DFT results

At the r2SCAN+U level, LiV(PO4)F (P-1) shows an E_f of -2.7 eV/atom. According to r2SCAN, InNi2Sc (P6_3/mmc, no. 194) has a λ_dip (reflectance) of 530 nm and a dip reflectivity R_dip of 38 %.